We ran r2SCAN+rVV10, averaged at 300 K on β-BaCu2S2 and found that its mean hole effective mass mh* is 1.40 m0.
When BaSn3I8 (R-3m) is calculated with r2SCAN+rVV10, the static dielectric constant κ is 30.
When Ar2Hg (P-3m1) is calculated with r2SCAN+D4, the mh* along the lightest direction is 0.46 m0 and the VB1–VB2 splitting at the VBM is 3.00 eV.
When Au4Hg2Pb (R-3m) is calculated with DFT-r2SCAN, the volume per atom is 22 Å3/atom.
When BaNF (C2/m) is calculated with DFT-r2SCAN, the volume per atom is 19 Å3/atom.
We ran r2SCAN+rVV10 on CsCuMoS4 (I-4) and found that its volumetric elastic modulus is 23 GPa, its elastic shear modulus is 14 GPa and its Young's modulus is 36 GPa.
We ran DFT-HSE06 on CuGaGe2P4 (I-4) and found that its E_form is -0.2 eV atom⁻¹.
When SrCaSi (Pnma) is calculated with DFT-r2SCAN, the lowest direct bandgap of the r²SCAN bands used as model input is 0.71 eV.